At the transition-state theory on RPBE//r2SCAN+rVV10 level, the reaction O-SiH2I* + OH → O-SiHI* + H2O (hydrogen abstraction by a radical; following O-H* + SiH2I2 → O-SiH2I* + HI; the grafted Si is bonded to one O of the surface) on α-cristobalite SiO2(101) with a single-silanol density of 4.9 nm⁻² (1.63 nm² cell) (remark: not checked against measurements; a lower path may exist; depends by tenths of an eV on whether the radical is hydrogen-bonded; depends on whether the radical takes a hydrogen bond; the saddle may be that of another motion) shows a log10 of the reaction rate per free site (s⁻¹) from the gas phase at 1 Torr and 200 °C of 4.2, a log10 of the reaction rate per free site (s⁻¹) from the gas phase at 1 Torr and 300 °C of 4.2, a log10 of the reaction rate per free site (s⁻¹) from the gas phase at 1 Torr and 400 °C of 4.2 and a log10 k for the surface reaction of the adsorbed reactant (k in s⁻¹, 100 °C) of 11.9.